Computed values

According to r2SCAN, AlB4N4P (space group R3m) has an atomic volume of 7.9 Å3/atom. According to r2SCAN, TiCu₂Al (space group P6₃/mmc) has an electrical resistivity at 300 K of 30.7 μΩ cm. According to HSE06, MgZr₃N (space group Pmmm) (-1.2% uniaxial strain parallel to [100]) (remark: without LO-TO splitting) has a highest phonon wavenumber at q = 0 (without LO–TO splitting) of 603 cm⁻¹. At the HSE06 level, Pb₃STeSe (space group Cmcm) shows an average bond length from Te to its 6 closest atoms of 3.177 Å. At the LDA level, CsRb₂NbSe₃Te (space group Cm) shows an atomic volume of 35.6 Å3/atom. According to LDA, TlLiCu2Br4 (space group I222) has a calculated smallest direct gap of 2.351 eV. At the r2SCAN level, In₄AsPSb₂ (space group I4̄) (+1% uniaxial strain parallel to [001]) shows an average strain perpendicular to the loading direction of -0.345 %. At the PBEsol level, CsVS₂ (space group C2/c) shows a min. optical phonon freq. at Γ (imag. as negative) of 45.38 cm⁻¹. At the OFR2 level, PbZn₃SSe₃ (space group Pmm2) shows an atomic volume of 24.6 Å3/atom. At the LDA level, MgSnN₂ (space group Cm) (remark: doubtful) shows a hole effective mass (harmonic mean over directions) of 1.438 mₑ. According to HSE06, alpha-Li₂O (under biaxial strain of -1.5% in the (110) plane) has a calculated smallest direct gap of 7.279 eV. At the r2SCAN level, Ga₅AlN₆ (space group Cmmm) (under biaxial strain of -2% in the (001) plane) shows a distance from Al to its farthest first-shell neighbor of 2.137 Å and a perpendicular strain ε⊥ along the (001) normal of 2.060 %. According to r²SCAN+rVV10, Cr₆AlGe (space group Pm3̄) (using the Mo₆AlGe cell parameters) has a density of states N(E) averaged over approximately EF ± 0.2 eV of 0.808 states/eV per atom. At the WC level, YVO₄ (space group I4₁/amd) (remark: doubtful: it includes the strain energy of another functional's geometry) shows a ΔHf of -3.19 eV per atom. At the DSH level, InFeB₂O₆ (space group R3̄) (remark: not the ground state) shows a calculated Eg of 5.95 eV. According to HSE06, BeZn₄S₂Se₃ (space group R3m) has a mass density of 4.582 g/cm³, an average nearest-neighbor distance of 2.344 Å, an a of 3.877 Å, a c of 47.75 Å and an average distance from the Be site to its 4 nearest neighbors of 2.287 Å.